Simulation summary

With r2SCAN shifted to the HSE06 gap, we obtain for HfNa₂Ge₂O₇ (P1̄) an onset of direct absorption at 1 per μm of 5.97 eV, a theoretical onset above band gap of 0.38 eV, an onset of direct absorption at 10 per μm of 6.60 eV, a direct absorption at 589 nm of 0.00 per μm and an efficiency of an ideal solar cell 0.5 μm thick by direct absorption of 0.0 %.
With r2SCAN shifted to the HSE06 gap, we obtain for Na2AgF4 (P21/c) an onset of direct absorption at 1 per μm of 3.13 eV, a theoretical onset above band gap of 0.07 eV, an onset of direct absorption at 10 per μm of 5.19 eV, a direct absorption at 589 nm of 0.00 per μm and an efficiency of an ideal solar cell 0.5 μm thick by direct absorption of 0.5 %.